Computed values

With r2SCAN+rVV10 on r2SCAN geometries, we obtain for a single Ni interstitial in densified amorphous SiO2 (Fermi level at mid-gap) (remark: not checked against measurements; the glass is a bond-switching model) a most stable charge state of 1 e.
Calculations on a substitutional Sc impurity at the Nb site (ScNb) in zeta-Nb2O5 with r2SCAN yield a Δr(Sc) from the lattice site, q = 0 of 0.13 Å.
With r2SCAN+rVV10 on rev-vdW-DF2 geometries, we obtain for an ordered monolayer of the thiol C8H18S (R-SH → RS* + ½ H2, R = octyl) on uncoated ZrN(100) substrate (4.77 molecules per nm², 1 per cell) (remark: not checked against measurements) a SAM formation energy per molecule vs the unfunctionalized surface and gas-phase precursor (negative if exothermic) of -2.65 eV and a WF of the uncoated surface of 2.28 eV.
With rev-vdW-DF2, we obtain for Zr_Ti in Al3Ti(110) (Al-terminated, site depth 1.3 Å) (remark: this method missed its lab check on pure metals) a formation energy of substitutional Zr on the Ti site (referenced to the elemental solids) of -0.15 eV and a segregation energy E_seg with respect to the same type of site at a depth of 4.0 Å (negative if this site is favoured) of -0.03 eV.
With PBEsol on rescaled r2SCAN geometries, we obtain for C bound to the B vacancy in TaB2 in P6/mmm (C next to 3 B, including the vacancy's formation, C taken from diamond, removed B referred to the pure element) (remark: not checked against measurements; the real crystal is probably full of vacancies, unlike this ideal one) a solution energy E_sol excluding zero-point energy of 2.83 eV.
With HSE06 + one-dimensional multiphonon theory, we obtain for a substitutional Sr impurity at the Zr site (SrZr) in monoclinic ZrO2 (net spin 1 μB at charge +1 and 0 μB at charge 0) (remark: the same atoms are lower as another defect; the host also self-traps holes; from an extrapolated curve; near or past the s-wave limit, so it only shows fast capture; such values missed their lab check badly, and real capture can be far faster) a hole trapping cross-section at 300 K, direct multiphonon mechanism, trap charge 0 before capture of 7.4e-15 cm², a hole trapping cross-section at 150 K, direct multiphonon mechanism, trap charge 0 before capture of 8.1e-15 cm², a hole trapping cross-section at 450 K, direct multiphonon mechanism, trap charge 0 before capture of 7e-15 cm², a nonradiative hole capture coefficient at 300 K, direct multiphonon emission, for a centre initially in charge state 0 of 4.8e-08 cm³/s and an activation energy of the hole capture cross section near 300 K for charge state 0 of 0.00 eV.
With r2SCAN+rVV10, we obtain for the reaction Se-Se + HBr → Se-Br + H-Se of one molecule with one Se-Se bond in amorphous GeSe2 (at one 2.34 Å bond picked for a low transition state and for a low product, with the attacked Se bonded to 1 Se and 1 Ge, and the leaving Se to 1 Se and 1 Ge at an angle of 101° to the bond, before the molecule comes) (remark: a learned potential made the glass) a net atomic charge on the attacked Se (Bader) of -0.24 e and a partial charge (Bader) on the leaving Se of -0.21 e.
Calculations on a defect pair of a substitutional As impurity at the Si site and a vacant Si site (AsSi–VSi) in 4H-SiC in P6_3mc (on the hexagonal site of Si and the quasi-cubic site of Si, net spin 3 μB at charge 0 and 2 μB at charge -1, in a metastable form at charge -1) with HSE06 (remark: the same atoms are lower as another defect; the spin is unsure) yield a mass-weighted lattice relaxation ΔQ between the 0 and -1 charge states of 0.81 amu^½ Å and a maximum atomic displacement between charge states 0 and -1 of 0.08 Å.
With PW6B95-D3(BJ)//ωB97X-D3(BJ), we obtain for the product complex of the gas-phase ligand exchange InF3 + SiCl4 → InClF2 + SiCl3F (singlet) (remark: not checked against measurements) a relative enthalpy at 298 K (vs. separated reactants) of -148.7 kJ/mol.
Calculations on the band of the bend of GaH bonded to three N (mixed with the antisymmetric Ga-N stretch of NH bonded to three Ga; skeletal bend at NH bonded to three Ga; one mode per cell) at the reacting site before the step H* + H* → H2(g) (at two bonded surface atoms (Ga-H and N-H)) on otherwise clean GaN(10-10) (1.3 nm² cell) with r2SCAN+rVV10 yield a harmonic normal-mode frequency of 643 cm^-1.
With r2SCAN, we obtain for an O atom (bonded to 1 In, 2 Ga and 1 Zn; 2.82 Å from the defect) at interstitial H (charge -1; as H on metal; nearest metals Ga at 1.6 Å, Ga at 2.1 Å, In at 3.1 Å, Ga at 3.3 Å and Ga at 3.4 Å) in amorphous In-Ga-Zn oxide (In:Ga:Zn = 1:4:1) (remark: not checked against measurements; a learned potential made the glass; usually not the lowest form at this charge; includes a lasting rearrangement of the glass; without the cell's charged background, about 0.2 eV higher per unit of positive charge; with the core hole its sign may differ) an O 1s binding energy shift without final-state effects, relative to the O average in the defect-free film of 0.27 eV and a change in the atom's initial-state O 1s binding energy on introducing the defect of 0.16 eV.
Calculations on Hf(cyclo[CCHCHCHCH])Cp(NH) adsorbed on Hf/N-terminated HfN(100) with optB88-vdW//rev-vdW-DF2 (remark: the same calculation in rev-vdW-DF2 missed its lab check) yield a formation energy ΔE_f with respect to solid hafnium and gaseous CH4, NH3 and H2 of 6.30 eV.
Calculations on the reaction Si-O + NH3 → Si-NH2 + H-O of one molecule with one Si-O bond in amorphous-phase HfSiO4 (at one 1.6 Å bond picked for a low transition state, with the attacked Si bonded to 4 O, and the leaving O to 2 Si at an angle of 130° to the bond) with PBE0-D3(BJ) on r2SCAN+rVV10 geometries (remark: a learned potential made the glass; the attacked bond doesn't fully break) yield a calculated E_g (Γ point, TS) of 6.81 eV and a calculated supercell band gap at Γ in the product state of 6.45 eV.
With HSE06 on r2SCAN geometries, we obtain for a Zn atom (bonded to 3 O and 1 H; to 4 O without the defect; 1.67 Å from the defect) at an O vacancy holding one H (charge -1; as H on metal; the missing O was bonded to 4 Zn; nearest metals Zn at 1.7 Å, Zn at 1.8 Å, Zn at 2.3 Å, Zn at 3.2 Å and Zn at 3.4 Å) in amorphous ternary oxide containing indium and zinc in a mole ratio of 1 to 2 (remark: such values missed their lab check; a learned potential made the glass; it may ionize in a larger cell; metals trap two of the electrons, and in HSE06 such forms are almost never as stable as charge +1; includes a lasting rearrangement of the glass; the sign means little, as η is near 1) a ⁶⁷Zn C_Q of -12.5 MHz.
Calculations on an O atom (bonded to 4 Zn; 2.86 Å from the defect) at an O vacancy (charge +2; the missing O was bonded to 1 Ga and 2 Zn; nearest metals Zn at 2.0 Å, Ga at 2.0 Å, Zn at 2.2 Å, Ga at 3.2 Å and Zn at 3.2 Å) in amorphous Ga-Zn oxide (Ga:Zn = 1:2) with r2SCAN (remark: not checked against measurements; a learned potential made the glass; includes a lasting rearrangement of the glass; without the cell's charged background, about 0.2 eV higher per unit of positive charge; with the core hole its sign may differ) yield an O 1s binding energy shift without final-state effects, relative to the O average in the defect-free film of 0.08 eV and a change in the atom's initial-state O 1s binding energy on introducing the defect of 0.09 eV.
Calculations on an O atom (bonded to 2 In and 1 Ga; to 3 In and 1 Ga without the defect; 1.82 Å from the defect) at interstitial H (charge +1; as a hydroxyl; nearest metals Zn at 2.4 Å, Ga at 2.4 Å, In at 2.4 Å, Zn at 2.6 Å and In at 2.7 Å) in amorphous In-Ga-Zn oxide (In:Ga:Zn = 2:1:3) with LAK on r2SCAN geometries (remark: such values missed their lab check; a learned potential made the glass; includes a lasting rearrangement of the glass) yield a ¹⁷O NMR quadrupolar coupling parameter C_Q of 4.32 MHz.
With r2SCAN, we obtain for a Ga atom (bonded to 4 O; 3.55 Å from the defect) at an O vacancy (charge 0; the missing O was bonded to 3 Ga; nearest metals Ga at 1.4 Å, Ga at 1.7 Å, Ga at 2.5 Å, Ga at 3.3 Å and Ga at 3.4 Å) in amorphous Ga2O3 (remark: not checked against measurements; a learned potential made the glass; with the core hole its sign may differ) a Ga 1s binding energy shift without final-state effects, relative to the Ga average in the defect-free film of 0.28 eV and a change in the atom's initial-state Ga 1s binding energy on introducing the defect of 0.12 eV.
With r2SCAN+rVV10, we obtain for the etch step (*Si)Si(OH)3 + H2O2(g) → *Si(OH) + Si(OH)4(g) (H2O2 breaking the last Si-Si back bond; once the site has reacted with 2 H2O) on H-Si(110) surface with each top Si atom singly terminated (1.25 nm² cell) (remark: its k-points omit Γ, so the gap may be too wide; may include the relief of strain in an etched pit) a slab HOMO energy vs. vacuum after reaction, with any gas-phase product removed of -5.27 eV and a bottom of the slab's unoccupied states relative to vacuum at the end of the step, with any evolved gas removed of -3.18 eV.
Calculations on nitrogen vacancy near the Si3N4/Si(001) interface (0.5 Å into the Si from interface 2, at a site bonded to 3 Si) with HSE06 (remark: one site in one model; the carrier is trapped on other atoms nearby; its rebonding leaves an atom further out short of a bond) yield a largest Hirshfeld atomic magnetic moment, on Si, in charge state 0 of 0.46 μ_B.
With r2SCAN+rVV10, we obtain for atomic Pb on a single PtS2 sheet (1T polytype, isolated adatom) (remark: may depend on the cell and k-mesh) a shortest interatomic distance to S at the top of the lowest hopping barrier of 2.73 Å, a z_TS − z_top(clean) for the lowest-barrier hop of 1.97 Å, a Bader charge at the transition state of the lowest-barrier hop of 0.85 e and an absolute Hirshfeld spin moment of the adatom at the saddle point of the easiest hop of 0.30 μ_B.
With r2SCAN, we obtain for Bi on Al's site in Ti2AlN in P63/mmc a partial charge on bismuth from Bader analysis of -1.35 e, a Bi site moment, m(Bi) of 0 μ_B, a relaxation volume of 6.1 Å3, a minimum Bi-Ti distance of 2.85 Å and a minimum Bi-Al distance of 3.11 Å.
Calculations on an ordered monolayer of the alkyne C6H10 (R-C≡CH → RCC* + ½ H2, R = butyl) on clean Al(111) single-crystal surface (3.63 molecules per nm², 1 per cell) with r2SCAN+rVV10 on rev-vdW-DF2 geometries (remark: not checked against measurements; a thicker slab binds a little more weakly) yield a SAM formation energy per molecule vs the unfunctionalized surface and gas-phase precursor (negative if exothermic) of -0.82 eV.
With ωB97M-V//ωB97X-D3(BJ), we obtain for MoO2Cl2 + SiF4 → MoO2ClF + SiClF3 (gas-phase ligand exchange) (remark: not checked against measurements) a 298 K reaction enthalpy of 52.1 kJ/mol, a free enthalpy of reaction Δ_rG at 100 °C and 1 bar of 45.2 kJ/mol, a free enthalpy of reaction Δ_rG at 200 °C and 1 bar of 43.2 kJ/mol, a free enthalpy of reaction Δ_rG at 300 °C and 1 bar of 41.2 kJ/mol and a free enthalpy of reaction Δ_rG at 400 °C and 1 bar of 39.2 kJ/mol.
Calculations on the etch step *NH + HI(g) → I (on 1 Al) + *NH-H (HI splitting its H-I bond) on AlN(10-10) surface with one terminal Al-F bond per top-layer Al and one terminal N-H bond per top-layer N (0.93 nm² cell) with transition-state theory on RPBE//r2SCAN+rVV10 (remark: not checked against measurements) yield a log10 of the rate of passage through the TS in s⁻¹ per free site from the gas-phase reactant at 1 Torr and 25 °C of -45.3, a log10 of the rate of passage through the TS in s⁻¹ per free site from the gas-phase reactant at 1 Torr and 250 °C of -25.0 and a log10 of the rate of passage through the TS in s⁻¹ per free site from the gas-phase reactant at 1 Torr and 600 °C of -14.1.
Calculations on an H atom (neighbours Zn at 1.67 Å (which has 3 O), Zn at 1.74 Å (3 O); nearest O at 2.90 and 2.92 Å) at an O vacancy holding one H (charge 0; as H on metal; the missing O was bonded to 1 Ga and 2 Zn; nearest metals Zn at 1.8 Å, Zn at 2.1 Å, Zn at 2.7 Å, Ga at 2.7 Å and Zn at 2.8 Å) in amorphous Ga-Zn oxide (Ga:Zn = 1:5) with HSE06 on r2SCAN geometries (remark: a learned potential made the glass; this form is never the stable one in HSE06) yield a spin-up minus spin-down s-electron count in the atomic PAW sphere of 0.002 electrons.
Calculations on an O atom (bonded to 4 In; 3.96 Å from the defect) at an O vacancy (charge 0; the missing O was bonded to 3 In; nearest metals In at 1.6 Å, In at 2.0 Å, In at 2.4 Å, Zn at 3.1 Å and In at 3.5 Å) in amorphous ternary oxide containing indium and zinc in a mole ratio of 2 to 1 with r2SCAN (remark: not checked against measurements; a learned potential made the glass; with the core hole its sign may differ) yield an O 1s binding energy shift without final-state effects, relative to the O average in the defect-free film of -0.26 eV and a change in the atom's initial-state O 1s binding energy on introducing the defect of -0.05 eV.
With rev-vdW-DF2, we obtain for the band of the antisymmetric N-C stretch of CH3 bonded to N (mixed with the rock of CH3 bonded to N; the lower in wavenumber of 2 such; 2 modes per cell) at the reacting site after the step Ta(NMe2)5 → Ta(NMe2)4* + NMe2* on bare Ru(0001) (1.0 nm² cell) (remark: such values missed their lab check in r2SCAN+rVV10; the product may have lower forms) an intensity-weighted mean harmonic frequency of 998 cm^-1.
With RPBE//r2SCAN+rVV10, we obtain for the reaction HfCl2* + 2 F* → Hf vacancy + HfF2Cl2(g) at a top Hf atom (originally bonded to 6 F; already out on the surface, 6.3 Å from its lattice site) on surface-fluorinated monoclinic HfO2(-111) (F coverage: 18.3 atoms/nm²) (in a rebuilt form of the surface, 1.31 nm² cell) (remark: not checked against measurements; the surface has many rebuilt forms, and lower ones may exist; the surface is metastable, as it has a lower form) an energy change on desorption of the etch product of 0.71 eV.
Calculations on a shorted MFM stack of CoAl(110)/o-Hf0.5Zr0.5O2(001) (Pca21)/CoAl(110) (8 cation planes thick, ordered alloy, CsCl-type CoAl strained to fit the film, abrupt single-domain model, polarization counted from cubic fluorite, polarized from bottom to top, with one O vacancy in the outermost layer at the top interface, one per 79 Å², neutral cell) with LDA on r2SCAN+rVV10 geometries (remark: not checked against measurements; the electrode is strained by up to 6.9%; the defect may be spread over several sites) yield a formation energy of a vacancy with respect to O2 at 0 K, without correction of 4.30 eV.
With r2SCAN, we obtain for an N dangling bond (backed by two Si) with added F near the interface of Si2N2O on Si(001) (4.6 Å into the amorphous Si2N2O from interface 1) (remark: one site in one model; the site was built around H, so may be tight; a lower structure may be missing; not checked against measurements) a F dissociation energy to an interstitial site 3.3 Å into a-Si2N2O, E_F at the Si VBM (positive if bound) of -0.82 eV, an energy gained by binding F, relative to interstitial F 3.3 Å into a-Si2N2O, for E_F at the centre of the Si gap of -1.58 eV and a binding energy of F referenced to interstitial F (3.3 Å into the amorphous Si2N2O), Fermi energy at the CBM of Si, positive = bound of -2.33 eV.
Calculations on a lone Pt adatom at a square-microfaceted A step on Zr(0001) with RPBE (remark: the program warned about an electronic state; the slab's magnetism may be an artefact) yield an energy change on moving from the terrace to the foot of the step of -0.372 eV.
Calculations on the ligand transfer F* + Hacac → acac* + HF, which hands acac to a top Zn atom (originally bonded to 5 F) on (110)-oriented ZnF2 surface (1.65 nm² cell) with r2SCAN+rVV10 (remark: this method missed its lab check on barriers; a lower path may exist) yield an E_a from the adsorbed state of 1.01 eV, a saddle-point energy relative to the separated reactants of -0.84 eV and a reverse reaction barrier with the products still adsorbed of 0.05 eV.